α-cristobalite SiO2(101) with 4.9 Q³ silanols/nm², O atom (in C9H17N2O3Zr; bonded to H and O; accepting an H bond from O, donating an H bond to O) of the adsorbed product of the step O-Zr(C5H5)(NMe2)2* + O3 → O-Zr(C5H5)(NMe2)(NMeCH2-OOOH)* (earlier: ZrCp(NMe2)3 binds at O-H and loses NMe2 as HNMe2), coverage 0.61 × 10¹⁴ cm⁻² by r2SCAN on r2SCAN+rVV10 geometries (remark: the product may have lower forms) -> ground-state Bader charge of O -0.61 e